First-principles data

CrP4 (space group C2/c) | r2SCAN (remark: the magnetic order is undecided) | net magnetic moment μ: 0.00 μ_B/atom